Simulation summary

When *SiH$_{3}$SiH$_{2}$ → *SiH$_{3}$ + *SiH$_{2}$ on the Si-terminated (111) facet of C54-TiSi$_{2}$ is calculated with harmonic transition-state theory on optB88-vdW//rev-vdW-DF2 (remark: the same calculation in rev-vdW-DF2 missed its lab check on barriers), the log10 of the forward rate constant in s⁻¹ at 200 °C is 9.9, the log10 of the forward rate constant in s⁻¹ at 300 °C is 10.4, the log10 of the forward rate constant in s⁻¹ at 400 °C is 10.7 and the log10 of the reverse rate coefficient in s⁻¹ per surface site at 300 °C, for unit coverages of the reacting species is 9.8.
We ran harmonic transition-state theory on rev-vdW-DF2 on the dissociation of adsorbed CH$_{3}$OH to adsorbed CH$_{3}$ and OH on the Rh(111) surface with CO preadsorbed at a coverage of 6.0 nm⁻² (periodic surface cell of 1.01 square nanometres) (remark: this method missed its lab check on clean surfaces' barriers) and found that its log10 of the forward rate constant in s⁻¹ at 200 °C is -3.6, its log10 of the forward rate constant in s⁻¹ at 300 °C is -0.8, its log10 of the forward rate constant in s⁻¹ at 400 °C is 1.2, its log10 of the reverse rate coefficient in s⁻¹ per surface site at 300 °C, for unit coverages of the reacting species is -0.3 and its log10(s$_{r}$) at 300 °C, with s$_{r}$ the reactive sticking coefficient without blocking by the layer is -8.6.
We ran harmonic transition-state theory on rev-vdW-DF2 on the reaction CH2CO* → CH2* + CO* on W(110) (remark: this method missed its lab check on barriers) and found that its log10 of the forward rate constant in s⁻¹ at 200 °C is 6.1, its log10 of the forward rate constant in s⁻¹ at 300 °C is 7.3, its log10 of the forward rate constant in s⁻¹ at 400 °C is 8.2, its log10 of the reverse rate coefficient in s⁻¹ per surface site at 300 °C, for unit coverages of the reacting species is 4.4 and its log10 γ at 300 °C, γ = reaction probability per gas-surface collision is 0.0.
When CH$_{3}$N(C)CHCN(CH$_{2}$)CH$_{3}$* + O* -> CH$_{3}$N(C)CHCN(CH)CH$_{3}$* + OH* on Co (0001) is calculated with harmonic transition-state theory on RPBE//rev-vdW-DF2, the log10 of the forward rate constant in s⁻¹ at 200 °C, per site at unit coverages is 2.7, the log10 of the forward rate constant in s⁻¹ at 300 °C, per site at unit coverages is 4.5, the log10 of the forward rate constant in s⁻¹ at 400 °C, per site at unit coverages is 5.8 and the log10 of the reverse rate coefficient in s⁻¹ per surface site at 300 °C, for unit coverages of the reacting species is 3.5.
We ran harmonic transition-state theory on RPBE//rev-vdW-DF2 on the surface step RuH$_{2}$(PF$_{3}$)$_{3}$(ads) → RuH$_{2}$(PF$_{3}$)$_{2}$(ads) + PF$_{3}$(ads) on CsCl-structured RuSi(110) with mixed Ru/Si termination and found that its log10 of the forward rate constant in s⁻¹ at 200 °C is 2.3, its log10 of the forward rate constant in s⁻¹ at 300 °C is 4.0, its log10 of the forward rate constant in s⁻¹ at 400 °C is 5.2 and its log10 of the reverse rate coefficient in s⁻¹ per surface site at 300 °C, for unit coverages of the reacting species is -0.4.
When Mo(CH$_{2}$CHCH$_{2}$)* → Mo* + CH$_{2}$CHCH$_{2}$* on the Mo(321) surface is calculated with harmonic transition-state theory on RPBE//rev-vdW-DF2 (remark: the barrier may be too low, as DFT didn't follow the whole path), the log10 of the forward rate constant in s⁻¹ at 200 °C is 6.0, the log10 of the forward rate constant in s⁻¹ at 300 °C is 7.3, the log10 of the forward rate constant in s⁻¹ at 400 °C is 8.2 and the log10 of the reverse rate coefficient in s⁻¹ per surface site at 300 °C, for unit coverages of the reacting species is 6.0.
We ran harmonic transition-state theory on rev-vdW-DF2 on CHNH* → HCN* + H* on the Al-terminated RuAl(100) surface (remark: this method missed its lab check on barriers; a much lower path may exist) and found that its log10 of the forward rate constant in s⁻¹ at 200 °C is -3.7, its log10 of the forward rate constant in s⁻¹ at 300 °C is -0.7, its log10 of the forward rate constant in s⁻¹ at 400 °C is 1.4 and its log10 of the reverse rate coefficient in s⁻¹ per surface site at 300 °C, for unit coverages of the reacting species is 1.5.
When the decomposition of surface-bound RuO$_{4}$ to surface-bound RuO$_{3}$ and oxygen adatom on Ru(0001) is calculated with harmonic transition-state theory on r²SCAN+rVV10//rev-vdW-DF2 (remark: the same calculation in rev-vdW-DF2 missed its lab check on barriers; it probably has a faster way to split; the saddle is mainly another motion than the bond's breaking; further bonds break past the saddle), the log10 of the forward rate constant in s⁻¹ at 200 °C is 10.8, the log10 of the forward rate constant in s⁻¹ at 300 °C is 11.0, the log10 of the forward rate constant in s⁻¹ at 400 °C is 11.1, the log10 of the reverse rate coefficient in s⁻¹ per surface site at 300 °C, for unit coverages of the reacting species is 0.2 and the log10 γ at 300 °C, γ = reaction probability per gas-surface collision is 0.0.
When the elementary step CH$_{2}$NH$_{2}$* → CH$_{2}$* + NH$_{2}$* on IrAl(110) with mixed Al/Ir termination is calculated with harmonic transition-state theory on r²SCAN+rVV10//rev-vdW-DF2 (remark: the same calculation in rev-vdW-DF2 missed its lab check on barriers), the log10 of the forward rate constant in s⁻¹ at 200 °C is 2.4, the log10 of the forward rate constant in s⁻¹ at 300 °C is 4.3, the log10 of the forward rate constant in s⁻¹ at 400 °C is 5.6 and the log10 of the reverse rate coefficient in s⁻¹ per surface site at 300 °C, for unit coverages of the reacting species is 3.8.
When the reaction cyclo[CH(SiI)CHCHCHCH]* → (Cp)* + SiI* on Sc/Si-terminated ScSi(010) (axes c < a < b) is calculated with harmonic transition-state theory on r²SCAN+rVV10//rev-vdW-DF2 (remark: the same calculation in rev-vdW-DF2 missed its lab check on barriers; the path may rise further; a lower path, on which other bonds change too, may exist; the barrier may be far too high, as the path may not begin at the reactant's lowest pose; only an estimate, as no saddle converged), the log10 of the forward rate constant in s⁻¹ at 200 °C is 2.6, the log10 of the forward rate constant in s⁻¹ at 300 °C is 4.2 and the log10 of the forward rate constant in s⁻¹ at 400 °C is 5.3.
We ran harmonic transition-state theory on rev-vdW-DF2 on the reaction CH3C(O)O* → CH2C(O)O* + H* on Ir(211) (remark: this method missed its lab check on barriers) and found that its log10 of the forward rate constant in s⁻¹ at 200 °C is -1.7, its log10 of the forward rate constant in s⁻¹ at 300 °C is 0.6, its log10 of the forward rate constant in s⁻¹ at 400 °C is 2.3 and its log10 of the reverse rate coefficient in s⁻¹ per surface site at 300 °C, for unit coverages of the reacting species is 3.5.
When the reaction Ni(CH2CHCH2)(Cp)* → Ni(Cp)* + CH2CHCH2* on Si-terminated NiSi2(111) is calculated with harmonic transition-state theory on optB88-vdW//rev-vdW-DF2 (remark: the same calculation in rev-vdW-DF2 missed its lab check on barriers; DFT didn't follow the whole path), the log10 of the forward rate constant in s⁻¹ at 200 °C is 11.4, the log10 of the forward rate constant in s⁻¹ at 300 °C is 11.8, the log10 of the forward rate constant in s⁻¹ at 400 °C is 12.2, the log10 of the reverse rate coefficient in s⁻¹ per surface site at 300 °C, for unit coverages of the reacting species is 2.4 and the log10 γ at 300 °C, γ = reaction probability per gas-surface collision is 0.0.
We ran harmonic transition-state theory on RPBE//rev-vdW-DF2 on cyclo[CH$_{2}$CH$_{2}$CH$_{2}$CH$_{2}$CH$_{2}$CH$_{2}$CH$_{2}$CH$_{2}$]* → cyclo[CH$_{2}$CH$_{2}$CH$_{2}$CH$_{2}$CH$_{2}$CH$_{2}$CH$_{2}$CH]* + H* on Si-terminated PtSi(011) (b < a < c) (remark: the reactant is unbound in this method, so this means little) and found that its log10 of the forward rate constant in s⁻¹ at 200 °C is -1.8, its log10 of the forward rate constant in s⁻¹ at 300 °C is 0.7 and its log10 of the forward rate constant in s⁻¹ at 400 °C is 2.4.
When the decomposition step of surface-bound cyclic CH$_{2}$CH$_{2}$CH$_{2}$CH$_{2}$CH to cyclic CH$_{2}$CH$_{2}$CH$_{2}$CHCH plus adsorbed H on Al/Co-terminated CoAl(110) is calculated with harmonic transition-state theory on rev-vdW-DF2 (remark: this method missed its lab check on barriers), the log10 of the forward rate constant in s⁻¹ at 200 °C is 13.0, the log10 of the forward rate constant in s⁻¹ at 300 °C is 13.1, the log10 of the forward rate constant in s⁻¹ at 400 °C is 13.1 and the log10 of the reverse rate coefficient in s⁻¹ per surface site at 300 °C, for unit coverages of the reacting species is 4.5.
We ran harmonic transition-state theory on r²SCAN+rVV10//rev-vdW-DF2 on *TiF$_{4}$ + *AlI$_{3}$ → *AlFI$_{3}$ + *TiF$_{3}$ on Al-terminated Al$_{3}$Ti(110) (remark: the same calculation in rev-vdW-DF2 missed its lab check on barriers; only an estimate, as no saddle converged; further bonds break past the saddle) and found that its log10 of the forward rate constant in s⁻¹ at 200 °C, per site at unit coverages is -14.2, its log10 of the forward rate constant in s⁻¹ at 300 °C, per site at unit coverages is -9.4 and its log10 of the forward rate constant in s⁻¹ at 400 °C, per site at unit coverages is -6.0.
We ran harmonic transition-state theory on r²SCAN+rVV10//rev-vdW-DF2 on Al–Br bond cleavage in Al(N(CH$_{3}$)$_{2}$)3Br* to give Al(N(CH$_{3}$)$_{2}$)3* and Br* on the Al-terminated (110) surface of Al$_{3}$Ta (remark: the same calculation in rev-vdW-DF2 missed its lab check on barriers) and found that its log10 of the forward rate constant in s⁻¹ at 200 °C is 6.2, its log10 of the forward rate constant in s⁻¹ at 300 °C is 7.5, its log10 of the forward rate constant in s⁻¹ at 400 °C is 8.4 and its log10 of the reverse rate coefficient in s⁻¹ per surface site at 300 °C, for unit coverages of the reacting species is 2.2.